Crystal & Symmetry & System & Method & Result & observed \\
\hline
K2AgSb & #63 & - & r2SCAN with spin-orbit coupling & r²SCAN spin-splitting energy ΔE at the VBM 0.000 meV; r2SCAN-calculated Rashba SOC parameter α of the VB edge 0.00 eV Å; CBM spin splitting (r2SCAN) 0.000 meV; CBM Rashba splitting parameter calculated with r²SCAN 0.00 eV Å; r2SCAN VBM valley splitting 0.000 meV & - \\
LaSb & F-43m & - & PBE & ΔEf -0.73 eV/atom & LaSb (NaCl type, Fm-3m): formation enthalpy -1.54 eV/atom \\
Sr2SbF7 & #15 & - & PBE & volumetric mass density 4.21 g/cm^3; atomisation energy per atom 4.67 eV/atom & - \\
Tl2WCl6 & #139 & - & r2SCAN & theoretical bandgap 0.15 eV & - \\
KFeO2 & #92 & - & r2SCAN+U & volumetric mass density 3.26 g/cm^3; energy relative to competing phases 6 meV/atom & - \\
CaMn2O4 & I41/amd & transition: Néel & r2SCAN+U fit to orders & T_N^MF (total-energy mapping) 132 K; Curie-Weiss temperature from energy mapping -176 K & - \\
NiCu3N & #221 & - & r2SCAN & magnetic moment 0.00 μ_B/atom & - \\
Li2Co3O6 & C2/m & - & r2SCAN & ΔEf -1.59 eV/atom & - \\
BaFeGaO4 & #173 & - & r2SCAN+U & ΔEf -2.30 eV/atom & - \\
CrSbO4 & #109 & - & HSE06 & theoretical Eg^dir 3.36 eV & - \\
Fe2AsSe3 & #12 & - & r2SCAN & ΔEf -0.24 eV/atom & - \\
K2Mg2(CO3)3 & #155 & - & r2SCAN+rVV10 & volume per atom 11.0 Å^3/atom & - \\
Ag3Pd3O8 & #166 & - & r2SCAN & volumetric mass density 6.70 g/cm^3; atomisation energy per atom 3.43 eV/atom; total DOS at the Fermi energy 0.396 per eV per atom & - \\
Li2ZrN2 & P-3m1 & - & HSE06 & theoretical bandgap 2.77 eV & - \\
NaCaCl3 & Imm2 & - & PBEsol, harmonic & softest optical mode frequency at q = 0 in GGA-PBEsol (negative if unstable) 75 1/cm; highest Γ-point phonon frequency without LO-TO splitting (PBEsol) 246 1/cm; PBEsol frequency of the softest cell-doubling mode (negative values denote imaginary modes) 22 1/cm; most negative imaginary-mode wavenumber calculated with the PBEsol functional (0 if none) 0 1/cm; highest phonon frequency calculated with PBEsol 302 1/cm; average phonon frequency (PBEsol) 149 1/cm & - \\
MnOF & #12 & - & r2SCAN+U & maximum local magnetic moment 3.35 μB; net magnetization 0.00 T; energy by which FM order is favored over the best competing order -32 meV per magnetic atom & - \\